Calculated properties

* SSn [Pnma], -2.4% biaxial strain in the (010) plane, other dimensions held: PBEsol energy relative to the unstrained cell 7.804 meV/atom, mean in-plane stress, positive in tension -2.329 GPa
* Sn6SiO8 [P63mc], -1.6% biaxial strain in the (0001) plane: PBEsol energy relative to the unstrained cell 3.028 meV/atom, mean in-plane stress, positive in tension -1.502 GPa
* Bi2Se3 [Pnma], -1.5% biaxial strain in the (010) plane: PET-OMat-S+D3(BJ) (machine-learned potential) energy relative to the unstrained cell 2.642 meV/atom, mean in-plane stress, positive in tension -1.066 GPa
* Ge5Si5Sn2 [P3m1], +3% uniaxial strain along [11-20]: LDA energy relative to the unstrained cell 7.180 meV/atom, uniaxial stress, positive in tension 3.484 GPa
* B2GaN4Sc [P-42m], -0.8% uniaxial strain along [110]: SevenNet-0 (machine-learned potential) energy relative to the unstrained cell 0.590 meV/atom, uniaxial stress, positive in tension -2.608 GPa
* NbO8Ti3 [Pmm2], +4.5% shear strain between [010] and [100]: PBEsol energy relative to the unstrained cell 2.325 meV/atom, shear stress 0.953 GPa
* In6O12W [R-3], +1.5% biaxial strain in the (0001) plane: PBEsol energy relative to the unstrained cell 3.706 meV/atom, mean in-plane stress, positive in tension 3.536 GPa
* Ge7SiSn4 [P3m1], +0.8% biaxial strain in the (0001) plane: GFN1-xTB (tight binding) energy relative to the unstrained cell 1.084 meV/atom, mean in-plane stress, positive in tension 0.803 GPa
* FOV [P21/c], +0.5% uniaxial strain along [001]: CHGNet 0.3.0 (machine-learned potential) energy relative to the unstrained cell 0.125 meV/atom, uniaxial stress, positive in tension 0.694 GPa
* hcp Co [P63/mmc], +1.6% biaxial strain in the (0001) plane: PET-OMat-S (machine-learned potential) energy relative to the unstrained cell 6.136 meV/atom, mean in-plane stress, positive in tension 5.579 GPa
* CdSe3Te4Zn6 [R3m], +3% biaxial strain in the (0001) plane: r2SCAN energy relative to the unstrained cell 14.47 meV/atom, mean in-plane stress, positive in tension 2.809 GPa
* C, free-standing 2D crystal, +1.6% biaxial strain in its plane: GFN1-xTB (tight binding) energy relative to the unstrained cell 19.22 meV/atom, mean in-plane stress, positive in tension 7.082 N/m
* GeSi2Sn [Pmm2], +3% biaxial strain in the (001) plane: PBEsol energy relative to the unstrained cell 15.05 meV/atom, mean in-plane stress, positive in tension 3.264 GPa
* BGaNP [P-6m2], +2.4% biaxial strain in the (0001) plane, other dimensions held: PBE+D3(BJ) energy relative to the unstrained cell 28.20 meV/atom, mean in-plane stress, positive in tension 12.02 GPa
* Al4PSb3 [Pmm2], +1% biaxial strain in the (001) plane: PBEsol energy relative to the unstrained cell 1.411 meV/atom, mean in-plane stress, positive in tension 0.855 GPa
* YSi2NbO8 [I-4], +1.5% biaxial strain in the (100) plane, other dimensions held: SevenNet-0+D3(BJ) (machine-learned potential) energy relative to the unstrained cell 5.640 meV/atom, mean in-plane stress, positive in tension 5.753 GPa
* Co2HfPdSi4 [Pm], -0.75% biaxial strain in the (010) plane: SevenNet-0 (machine-learned potential) energy relative to the unstrained cell 0.614 meV/atom, mean in-plane stress, positive in tension -0.906 GPa
* Cd3SiO5 [P4/nmm], +0.5% biaxial strain in the (001) plane: PBEsol energy relative to the unstrained cell 0.201 meV/atom, mean in-plane stress, positive in tension 0.610 GPa
* As5Ga3In2 [I-4m2], +1.5% uniaxial strain along [110]: MACE-MPA-0 (machine-learned potential) energy relative to the unstrained cell 0.700 meV/atom, uniaxial stress, positive in tension 0.597 GPa
* 2H-GaS, -1.5% biaxial strain in the (0001) plane: PET-MAD-S 1.6+D3(BJ) (machine-learned potential) energy relative to the unstrained cell 4.786 meV/atom, mean in-plane stress, positive in tension -2.464 GPa
* GeSi [P63mc], -1.5% biaxial strain in the (0001) plane: PBEsol energy relative to the unstrained cell 6.299 meV/atom, mean in-plane stress, positive in tension -3.180 GPa
* O3W [P-421m], +1% uniaxial strain along [110]: PBEsol energy relative to the unstrained cell 0.684 meV/atom, uniaxial stress, positive in tension 1.586 GPa
* MnCuCd2 [P4/mmm], +2.4% biaxial strain in the (001) plane: PBEsol (remark: doubtful) energy relative to the unstrained cell 1.172 meV/atom
* B4Ir5 [P63/mmc], +3% biaxial strain in the (0001) plane, other dimensions held: PET-OMAD-S (machine-learned potential) energy relative to the unstrained cell 37.05 meV/atom, mean in-plane stress, positive in tension 17.37 GPa